At the r2SCAN level, the ScW₂(210) surface in Fd-3m, #227 shows a surface formation energy of 2.69 J/m².
According to r2SCAN, the La₃Rh₄P₄(107) surface in Immm, #71 has a surface formation energy of 1.07 J/m².
At the r2SCAN level, the (10-10) surface of Zr6Ti12O in R-3m shows a surface formation energy of 2.00 J/m².
At the r2SCAN level, the (130) surface of Hf3ZnO in Cmcm shows a surface formation energy of 1.74 J/m².
At the r2SCAN level, the Ag₅Zn₄Al(111) surface in P4/mmm, #123 shows a surface formation energy of 0.97 J/m².
At the r2SCAN level, the Sc₂SbS(111) surface in Pnma, #62 shows a surface formation energy of 0.93 J/m².
According to r2SCAN, the A15 Nb₃Bi(321) surface has a surface formation energy of 1.89 J/m².
According to r2SCAN, the (031) surface of Ca2Pt8Si in Amm2 has a surface formation energy of 1.59 J/m².
According to r2SCAN, the Heusler Ni₂MnIn(221) surface has a surface formation energy of 1.67 J/m².
According to r2SCAN, the TaRuSb(331) surface in F-43m, #216 (remark: may be polar) has a surface formation energy of 2.21 J/m².
According to r2SCAN, the Y₄SiTe₃(010) surface in Cmmm, #65 has a surface formation energy of 0.57 J/m².
At the r2SCAN level, the Dy₂Fe₁₄Al₃(01-12) surface in R-3m, #166 shows a surface formation energy of 1.88 J/m².